Computed values

At the DD-PBE0 on HSE06 geometries level, the H interstitial next to the Fe interstitial (H<sub>i</sub>–Fe<sub>i</sub>) in Si (charge +1, spin 1, about Cs symmetry, nucleus: Si with 4 Si at 2.34 to 2.36 Å and 1 H at 2.41 Å, 4.63 Å from the atom with the most spin) shows a local spin population from Voronoi analysis of -0.007 electrons.

According to DFT-HSE06, the C vacancy next to a Si-on-C antisite defect (VC–SiC) in 4H-SiC (space group P6<sub>3</sub>mc) (4H polytype, charge +1, spin 1/2, on the quasi-cubic site of C and the quasi-cubic site of C, about C1 symmetry, nucleus: Si with 4 Si at 2.16 to 2.21 Å, part of the defect, 3.5 Å from the atom with the most spin) has a local spin population from Voronoi analysis of 0.020 electrons, a net s-electron spin within the atom's projector augmented-wave sphere of 0.001 electrons and a N<sub>p</sub>↑ − N<sub>p</sub>↓ in the atom's PAW sphere of 0.012 electrons.

According to DD-PBE0 on HSE06 geometries, a F-for-O substitution next to a F-for-O substitution (FO–FO) in monoclinic HfO<sub>2</sub> (charge -1, spin 1/2, on the O site with 3 Hf at a mean 2.08 Å and the O site with 3 Hf at a mean 2.08 Å, about C1 symmetry, nucleus: Hf with 7 O at 2.07 to 2.24 Å, 3.34 Å from the atom with the most spin) has a local spin population from Voronoi analysis of 0.052 electrons.

According to DD-PBE0 on HSE06 geometries, a P-for-N substitution (PN) in beta-Si<sub>3</sub>N<sub>4</sub> (space group P6<sub>3</sub>/m) (charge +1, spin 1/2, on the N site with 3 Si at a mean 1.73 Å, about C3h symmetry, nucleus: P with 3 Si at 2.12 to 2.13 Å, part of the defect and with the most spin) (remark: this charge is never the stable one) has a local spin population from Voronoi analysis of 0.641 electrons.